| Crystal | Space group | System | Method | Remark | Result |
|---|---|---|---|---|---|
| zircon (ZrSiO₄) | - | F(O)–Y(Zr) center, charge 0, atom: O with 1 Si at 1.61 Å, 1 Zr at 2.20 Å and 1 Y at 2.22 Å, 2.2 Å from the defect | HSE06 ΔSCF on r2SCAN geometries | such values missed their lab check | O 1s core-level shift relative to the perfect crystal -0.35 eV |
| fluorine interfacial diffusion at the coincidence-lattice interface of Cu(111) against N-terminated WC-type TaN(0001) | - | matched at 4:3 surface cells, rotated by 30°, TaN strained by -0.6% and -0.6% | PBEsol | the same calculation in r2SCAN missed its lab check; an idealized interface | energy of substitutional F above the most favourable F configuration there 0.00 eV; energy of the F–vacancy complex on Cu sites above the most stable F configuration there 0.42 eV |
| SiO₂ (amorphous, 4.1 surface F per nm²) | - | Hf atom (bonded to 4 N, and to O of the surface) of intact adsorbed Hf(NEt2)4, coverage 0.69 per nm² | PBEsol ΔSCF on r2SCAN+rVV10 geometries | not checked against measurements; one small patch, and a learned potential made the glass; the surface is metastable, as it has a lower form; less sure for a transition metal in a compound | core-level Hf 4f7/2 binding-energy shift (relative to Hf bonded to 4 N in gaseous Hf(NEt2)4) 1.06 eV |
| C54 TiSi₂ (101) twin boundary with Co substituting for Si | - | 2.49 solute atoms per nm², with a the shortest axis and c the longest | PBEsol + Landauer transport | the same calculation in r2SCAN missed its lab check on pure metals' clean boundaries; the functionals differ widely on the added resistance; what a magnetic solute adds depends strongly on the functional; the functionals differ on the solute's moment; may not be converged | solute-induced increase in specific grain boundary resistance 0.121 fΩ m²; RA product 1.09 fΩ m²; electron reflection coefficient R (mean) 41.2 %; area-normalised Landauer conductance, G/A 0.3776 ×10¹⁵ S/m² |
| bare CoSi2(111), ending in a Si-Co-Si trilayer | - | Mo atom (in Cl2MoO; bonded to O and 2 Cl, and to 3 Si and 2 Co of the surface) of reacted MoOCl4 (split into Cl2MoO (on Co and Si), Cl (on Si) and Cl (on Co and Si)), coverage 0.91 per nm² | RPBE ΔSCF on r2SCAN+rVV10 geometries | its lab check passed, but had no case like this; its calibration, in a metal, may not carry over; other products may be lower; less sure for a transition metal in a compound | Mo 3d5/2 binding energy (referenced to the Fermi level, calibrated to one measured line) 228.35 eV |
| HfSiO₄ | I4₁/amd, #141 | Y(Hf)–V(O) center, charge 0, spin 1/2, about Cs symmetry | DD-PBE0 on HSE06 geometries | this charge is never the stable one | summed spin population Σρ(Hf) 0.05 electrons; summed spin population Σρ(O) 0.32 electrons; summed spin population Σρ(Si) 0.56 electrons; summed spin population Σρ(Y) 0.07 electrons |
| AlN | - | Tc(Al), charge -2, spin 2, about Cs symmetry, nucleus: Al with 4 N at 1.87 to 1.90 Å, 5.09 Å from the atom with the most spin, mean of 2 alike | DD-PBE0 on HSE06 geometries | - | net unpaired spin inside the atomic Voronoi polyhedron 0.006 electrons |
| product complex for the gas-phase protonolysis reaction Ir(CH₃O)F₅ + CH₃OH → Ir(CH₃O)₂F₄ + HF | - | quartet | ωB97X-D3(BJ) | - | scissile Ir–F bond distance 3.62 Å; Ir-F MBO (bond broken on reaction) 0.04; scissile H–O bond distance 2.73 Å; H-O MBO (bond broken on reaction) 0.00; r(Ir–O) for the bond made in the reaction 1.89 Å; MBO of the Ir–O bond that forms in the reaction 0.99 |
| amorphous indium zinc oxide with an atomic In:Zn ratio of 1:5 | - | O atom (neighbours Zn at 1.94 Å (which has 4 O), Zn at 1.95 Å (4 O), In at 2.11 Å (5 O); 3.9 Å from the defect) at an O vacancy (charge 0; the missing O was bonded to 1 In and 3 Zn; nearest metals Zn at 1.6 Å, Zn at 2.1 Å, Zn at 2.3 Å, In at 2.6 Å and Zn at 3.3 Å) | LAK on r2SCAN geometries | such values missed their lab check; a learned potential made the glass | C_Q(¹⁷O) -3.55 MHz; quadrupolar asymmetry 0.69 |
| clean (10-10) surface of GaN | - | surface Ga atom (bonded to 3 N, and to O of the adsorbate; level with the adsorbate-free surface's top heavy atom; Ga-N 1.85 to 1.98 Å, Ga-adsorbate O 1.89 Å) beside reacted hexafluoroacetylacetone (enol) (split into C5HF6O2 (on Ga and N) and H (on N)), coverage 1.01 per nm² | r2SCAN ΔSCF on r2SCAN+rVV10 geometries | its lab check passed, but had no case like this; its calibration, in a metal, may not carry over; other products may be lower | Ga 2p3/2 core ionization energy (relative to the vacuum level of the surface with no adsorbate, calibrated using one experimental peak) 1121.60 eV |
| monoclinic Ga₂O₃ | - | Fe(Ga)–Zr(Ga) center, charge +1, spin 5/2, on the Ga site with 6 O at a mean 2.00 Å and the Ga site with 6 O at a mean 2.00 Å, about C1 symmetry, nucleus: Ga with 4 O at 1.83 to 1.86 Å, 3.29 Å from the atom with the most spin | PBEsol on HSE06 geometries | - | ⁶⁹Ga quadrupolar coupling constant C_Q 13.3 MHz; net unpaired spin inside the atomic Voronoi polyhedron 0.010 electrons |
| amorphous In-Zn oxide (In:Zn = 2:1) | - | O atom (bonded to 3 In and 1 Zn; 2.96 Å from the defect) at interstitial H (charge -1; as H on metal; nearest metals Zn at 1.6 Å, Zn at 2.4 Å, In at 2.7 Å, In at 3.3 Å and In at 3.4 Å) | r²SCAN | such values missed their lab check; a learned potential made the glass; usually not the lowest form at this charge | C_Q(¹⁷O) 0.68 MHz; quadrupolar asymmetry 0.54 |
| MgO | - | Asᵢ, charge -1, no free-carrier scattering, 1e20 defects/cm³ | HSE06 (partly with r2SCAN force constants) + T-matrix and Boltzmann transport | the same calculation in r2SCAN missed its lab check on dopants that give free carriers; the defect's scattering is probably a little low | relative lowering of the 300 K lattice thermal conductivity 47 %; additional thermal resistivity at 300 K 16 m K/kW |
| orthorhombic (Pca2_1) HfO₂(001) ferroelectric capacitor with W(110) electrodes at zero bias | - | 8 cation planes thick, bcc W strained to fit the film, abrupt single-domain model, polarization counted from cubic fluorite, with 1/2 H added for each outermost cation at its top interface, polarized toward the top interface | LDA on r2SCAN+rVV10 geometries | the same calculation in HSE06 missed its lab check | electron barrier height for polarization directed away from the interface 1.51 eV; n-type SBH (polarization into the interface) 1.82 eV; φ_Bp at the interface where P points from the electrode into the film 2.80 eV; hole Schottky barrier height with polarization pointing toward the interface 2.49 eV |
| Ga-on-Al substitutional defect near the amorphous Al₂O₃/amorphous InGa₃Zn₂O₈ heterointerface | - | 0.3 Å into the amorphous Al2O3 from interface 2, at a site bonded to 4 O | HSE06 | one site in one model; a metastable level; involves a charge at which the stack's own anions bond to each other; this method missed its lab check | E_t − E_v (+2/+1), a-InGa₃Zn₂O₈ 1.38 eV; (+2/+1) charge transition level below the CBM of amorphous InGa₃Zn₂O₈ 1.48 eV; E_t − E_v (+2/+1), a-Al₂O₃ 1.01 eV; (+2/+1) charge transition level below the CBM of amorphous Al₂O₃ 4.43 eV |
| Pca21 HfO₂ with S replacing 3.12% of the anions | - | stress-free, Hf32O62S2 cell | r2SCAN+rVV10 | not checked against measurements | mean high-frequency relative permittivity 4.93 |
| tetragonal rutile SnO₂ | - | N(O)–N(O) center, charge +2, C1 symmetry, atom: one of the defect's two N, with 1 N and 3 Sn as neighbours | r²SCAN | - | largest wavenumber from the one-atom partial Hessian (rest of the lattice frozen) 958 cm^-1; Einstein wavenumber along the intermediate principal axis (all other atoms fixed) 521 cm^-1; Einstein wavenumber along the softest principal axis (all other atoms fixed) 301 cm^-1 |
| F penetration into Ir(111) | - | 1.7 F atoms/nm², from its most stable site on the surface to that 2.15 to 4.3 Å deep | BEEF-vdW + harmonic transition-state theory on rescaled rev-vdW-DF2 geometries and vibrations | not checked against measurements; the saddle leads to a state with a displaced host atom | log₁₀ rate constant (s⁻¹) at 200 °C -56.0; log₁₀ rate constant (s⁻¹) at 300 °C -44.1; log₁₀ rate constant (s⁻¹) at 400 °C -35.7 |
| (0001) surface of β-Si₃N₄ terminated by F (6.0 nm⁻²) and NH (6.0 nm⁻²) | - | etch step (*N)2SiF2 + CHF3(g) → (*N)SiF3 + *N(CHF2) (CHF3 breaking the Si-N back bond; once the site has reacted with 1 HF; the site also has a dative bond to *NH2), 1.50 nm² cell | rev-vdW-DF2//r2SCAN+rVV10 | not checked against measurements; other bonds change too | reaction energy from separated reactants to product at the most favorable site found 0.20 eV |
| O dangling bond (backed by one Si) near the interface of SiO2 on 3C-SiC(001) | - | 3.6 Å into the amorphous SiO2 from interface 1 | HISS | one site in one model; its depth differs with its charge; the same calculation in HSE06 missed its lab check | transition level above valence band of 3C-SiC (0/-1) 1.78 eV |
| a-In–Ga–Zn–O with cation ratio In:Ga:Zn = 3:1:1 | - | O atom (neighbours Ga at 1.85 Å (which has 4 O), In at 2.07 Å (6 O), In at 2.14 Å (6 O)), defect-free, quenched sample 5 | r²SCAN | not checked against measurements; a learned potential made the glass | initial-state O 1s core-level binding energy shift relative to the O average in the defect-free film 0.25 eV |
| reaction ZrCp2Cl2* + SiH3* → ZrCp2Cl* + SiH3Cl* on Si-terminated ZrSi2(021) (axes c < a < b) | - | - | harmonic transition-state theory on rev-vdW-DF2 | this method missed its lab check on barriers; the barrier may be far too high, as the path may not begin at the reactant's lowest pose | log10 of the forward rate constant in s⁻¹ at 200 °C, per site at unit coverages -4.0; log10 of the forward rate constant in s⁻¹ at 300 °C, per site at unit coverages -1.2; log10 of the forward rate constant in s⁻¹ at 400 °C, per site at unit coverages 0.9; log₁₀(k_−1/s⁻¹), reverse step, per site with θ = 1 for each reacting adsorbate, T = 300 °C 8.5 |
| protonolysis reaction TiH₃Br(g) + H₂(g) → TiH₄(g) + HBr(g) | - | - | PBE0-D3(BJ)//ωB97X-D3(BJ) | the same calculation in ωB97M-V missed its lab check on transition metals' reaction enthalpies | ΔH_rxn at 298 K 200.8 kJ mol⁻¹ |
| Nb2N | P-31m | dissolved Os, rich limits set by the pure elements or spontaneous vacancies, ignoring other compounds | optB86b-vdW on r2SCAN geometries | the same calculation in r2SCAN missed its lab check | Nb-rich equilibrium activation enthalpy of diffusion via V_Nb, with its most stable site as the zero of energy 5.69 eV; activation energy for Nb-vacancy-mediated diffusion at equilibrium under N-rich conditions, referenced to the most stable site 4.11 eV |
| fluorinated monoclinic ZrO2(-111), with 18.0 F per nm² | - | reaction Zr(OH)3* + F* → Zr vacancy + ZrF(OH)3(g) at a top Zr atom (originally bonded to 6 F; already out on the surface, 6.4 Å from its lattice site), in a rebuilt form of the surface, 1.33 nm² cell | RPBE//r2SCAN+rVV10 | not checked against measurements; a state may be metastable; includes a rearrangement of the surface; the surface has many rebuilt forms, and lower ones may exist; the surface is metastable, as it has a lower form | E_des of the etch product -0.32 eV |
| Si₂N₂O layer on Si(001) | - | Si dangling bond (backed by three Si, a centre of the Pb family) with added F near the interface, 0.9 Å into the Si from interface 1 | HISS | one site in one model; the site was built around H, so may be tight; a lower structure may be missing; not checked against measurements | binding energy E_b referenced to an isolated F atom, positive for a bound state, with the defect charge unchanged at 0 5.48 eV; binding energy E_b with respect to a free F atom (E_F at the Si VBM, E_b > 0 if bound) 5.29 eV; binding energy E_b with respect to a free F atom (E_F at Si mid-gap, E_b > 0 if bound) 5.48 eV; binding energy referenced to a single F atom in vacuum (n-type limit with E_F at the Si CBM, positive for exothermic binding) 5.47 eV |
| bond-breaking step HCHO* → HCO* + hydrogen adatom on ruthenium (0001) with a preadsorbed CH₃ density of 5.9 nm⁻² | - | 1.02 nm² cell | optB88-vdW//rev-vdW-DF2 | not checked against measurements; an adsorbed state may be short-lived | surface reaction energy ΔE, each adsorbate in its own cell -0.57 eV |
| a-In–Ga–Zn–O with cation ratio In:Ga:Zn = 10:1:1 | - | In atom (bonded to 6 O; 3.91 Å from the defect) at interstitial H (charge +1; as a hydroxyl; nearest metals Zn at 2.5 Å, In at 2.7 Å, In at 2.8 Å, In at 2.8 Å and In at 3.4 Å) | r²SCAN | such values missed their lab check, which had only other elements; a learned potential made the glass | C_Q(¹¹⁵In) -170 MHz; quadrupolar asymmetry 0.21 |
| Ru2Al3 | I4/mmm | Be migration by the vacancy mechanism, on Al's site, paired with a vacancy of Al, rich limits set by the pure elements or spontaneous vacancies, ignoring other compounds | RPBE on r2SCAN geometries | the same calculation in r2SCAN missed its lab check; diffusion in real samples may be far faster | Q with thermal equilibrium vacancies (Ru-rich limit) 2.66 eV; Q with thermal equilibrium vacancies (Al-rich limit) 3.78 eV |
| a-In–Ga–Zn–O with cation ratio In:Ga:Zn = 2:3:1 | - | In atom (bonded to 6 O; 3.49 Å from the defect) at an O vacancy holding two H (charge 0; as two H on metals; the missing O was bonded to 1 In, 2 Ga and 1 Zn; nearest metals Ga at 2.0 Å, Ga at 2.2 Å, In at 2.3 Å, Zn at 2.8 Å and Ga at 3.4 Å) | r²SCAN | such values missed their lab check, which had only other elements; a learned potential made the glass | C_Q(¹¹⁵In) -254 MHz; quadrupolar asymmetry 0.08 |
| monoclinic HfO2 | P21/c | Ti on Hf's site next to interstitial N, net spin 1 μB at charge -2 and 0 μB at charge -3, in a metastable form at charge -2 | DD-r2SCAN | one charge is never the lowest (negative U); the same atoms are lower as another defect | (-2/-3) level relative to the valence band maximum 3.37 eV; (-2/-3) level's depth below the conduction band minimum 3.21 eV |
| Si(OH)₃-OH(aq) hydrolysis via Si–O scission | - | 1 further explicit water, in pure water, associative path | DLPNO-CCSD(T)/CBS//B3LYP-D4 plus ωB97M-V/SMD solvation | this method missed its lab check | free energy of activation ΔG_act (25 °C, max. rise from reactants or any prior minimum) 115.0 kJ mol⁻¹; log10 of the pseudo-first-order Eyring rate constant per bond in s⁻¹ at 25 °C in pure water -7.4 |